{"formula": "TiSi", "sg": "Pnma", "case": "dissolved La, rich limits set by the pure elements or spontaneous vacancies, ignoring other compounds", "xc": "r2SCAN", "remark": "this method missed its lab check; this route is in doubt", "equilibrium activation energy of diffusion by Si vacancies, from its most stable site (Ti-rich) [eV]": 2.12, "equilibrium activation energy of diffusion by Si vacancies, from its most stable site (Si-rich) [eV]": 6.95}
{"formula": "NiSi₂", "sg": "Fm3̄m, cubic", "case": "antimony impurity atoms dissolved, chemical potentials bounded by the elemental phases or spontaneous vacancy formation, competing compounds not considered", "xc": "RPBE on r²SCAN geometries", "remark": "the same calculation in r2SCAN missed its lab check; this route is in doubt", "equilibrium activation energy of diffusion by Si vacancies, from its most stable site (Ni-rich) [eV]": 0.80, "equilibrium activation energy of diffusion by Si vacancies, from its most stable site (Si-rich) [eV]": 1.27}